Computed values

Co5Cu (11-20) [P-6m2], film thickness 3.7 Å by MEAM (force field) => surface energy 2.04 J/m2
Hf2RuAl3 (10-10) [P63/mmc], film thickness 4.5 Å by BEEF-vdW (remark: doubtful: it includes the strain energy of another functional's geometry) => surface energy 1.87 J/m2
Ca6SeTe5 (010) [C2/m], film thickness 19.8 Å by r²SCAN+D3(BJ)-ATM+SOC (remark: doubtful: it includes the strain energy of another functional's geometry) => surface energy 0.77 J/m2
NbAuAl (11-20) [P-6m2], film thickness 13.1 Å by GGA-PBEsol => surface energy 1.84 J/m2
Zr2TiGa2 (100) [P4/mbm], film thickness 10.5 Å by BEEF-vdW (remark: doubtful: it includes the strain energy of another functional's geometry) => surface energy 2.06 J/m2
CdAs2 (100) [P41212], film thickness 8.4 Å by LDA (remark: doubtful: it includes the strain energy of another functional's geometry) => surface energy 0.72 J/m2
Tl2ZrF6 (10-10) [P-3m1], film thickness 21.0 Å by PET-OMAD-S (machine-learned potential) => surface energy 0.12 J/m2
FeSi2 [Fm-3m], (110) surface, 5.7 Å film by WC (remark: doubtful: it includes the strain energy of another functional's geometry) => surface energy 1.72 J/m2
NbFe2In (110) [Fm-3m], film thickness 4.3 Å by r²SCAN+SOC (remark: doubtful: the reference from which the result counts may be unsound) => surface energy 1.47 J/m2
Mg2Au3Bi (110) [P4/mmm], film thickness 9.4 Å by r²SCAN+SOC (remark: doubtful: it includes the strain energy of another functional's geometry) => surface energy 0.63 J/m2
ScZrS (100) [P4/nmm], film thickness 3.6 Å by AM05 (remark: doubtful: it includes the strain energy of another functional's geometry) => surface energy 1.53 J/m2
YbNiGa (001) [Pnma], film thickness 11.0 Å by HSEsol (remark: doubtful: it includes the strain energy of another functional's geometry) => surface energy 1.23 J/m2